Simulation summary

DFT (r2SCAN) gives Sr₂RhInN (space group P4/mmm, No. 123) a perceptual lightness L* of 82, an a* of -2, a b* of 10 and a C* of 11.
DFT (r2SCAN) gives Sc4MgCu (space group P4/mmm) a perceptual lightness L* of 78, an a* of -4, a b* of 4 and a C* of 5.
DFT (r2SCAN) gives Sc2NbRu3 (space group Cmmm) a perceptual lightness L* of 79, an a* of 1, a b* of 1 and a C* of 2.
DFT (r2SCAN) predicts that Rh₃Pt₅ (space group P4/mmm, No. 123) has a perceptual lightness L* of 90, an a* of -1, a b* of 3 and a C* of 3.
DFT (r2SCAN) predicts that Mg₃In₄Al (space group I4/mmm, No. 139) has a perceptual lightness L* of 95, an a* of 0.00, a b* of 0.00 and a C* of 0.00.
r²SCAN+rVV10 predicts that CeScSb (space group I4/mmm, No. 139) has a perceptual lightness L* of 64, an a* of 1, a b* of -9 and a C* of 9.
DFT (r2SCAN) gives Ba₂CaPdO₆ (space group Fm3̄m, No. 225) a perceptual lightness L* of 40, an a* of -10, a b* of -11 and a C* of 14.
DFT (r2SCAN) gives Ba₂AgIn (space group P4/mmm, No. 123) a perceptual lightness L* of 77, an a* of -6, a b* of -4 and a C* of 8.
DFT (r2SCAN) predicts that Y₄Pd₂Cu (space group R3̄m, No. 166) has a perceptual lightness L* of 74, an a* of 4, a b* of 13 and a C* of 14.
DFT (r2SCAN) gives Ni₅PdS₈ (space group F4̄3m, No. 216) a perceptual lightness L* of 78, an a* of 4, a b* of 10 and a C* of 11.
DFT (r2SCAN) gives RuCuGa₂ (space group Cmme, No. 67) a perceptual lightness L* of 73, an a* of 0.00, a b* of -2 and a C* of 3.
r²SCAN+rVV10 predicts that Cs₃YTh₂S₆ (space group C2/m, No. 12) has a perceptual lightness L* of 39, an a* of 7, a b* of -1 and a C* of 7.